Simulation summary

At the DFT (PBEsol) level, Na2Li4UO6 (P-3m1) shows a calculated min. direct gap of 2.272 eV.